Compound & Case & Theory & Remark & q_Al (IAO, ground state) [e] \\
\hline
(0001) Al$_{0.25}$Ga$_{0.75}$N capped with Al$_2$O$_3$ & Al atom (bonded to 5 O at 1.80 to 2.08 Å; 1.9 Å from the defect's centre; 2.9 Å into the amorphous Al2O3 from the interface at the Ga face (0001) of Al0.25Ga0.75N) at an O vacancy (charge 0; 3.0 Å into the amorphous Al2O3 from the interface at the Ga face (0001) of Al0.25Ga0.75N) in a stack & HSE06 & one small model of the interface; the glass has partly ordered & 1.01 \\